{"formula": "MgScTa", "sg": "I4mm", "xc": "LAK", "formation energy per atom [eV per atom]": 0.10}
{"formula": "TaFe2Rh", "sg": "I4/mmm", "xc": "GGA-PBEsol", "average DOS within approximately ±0.2 eV of the Fermi level [states/eV per atom]": 0.995, "average Fermi velocity [10⁵ m/s]": 2.762, "spin polarisation of the electronic states near the Fermi level [%]": -49.14, "G_VRH [GPa]": 44.26, "Young's modulus (Voigt–Reuss–Hill average) [GPa]": 124.0, "elastic stiffness coefficient c11 [GPa]": 275.2}